Calculated properties

HSE06 hybrid DFT gives a neutral Pt vacancy defect (VPt) in Pt1 Sc2 Sn1 in P2₁/m (32-atom host supercell) a near-Fermi-level density of states (DOS, window half-width ≈ 0.4 eV) of 0.316 states/eV per atom.
HSEsol predicts that the (1 0 0) surface plane of La1 Sb2 Ti1 in P4/nmm (film thickness 12.7 Å) (remark: doubtful: it includes the strain energy of another functional's geometry) has an E_surf of 1.2 J/m^2.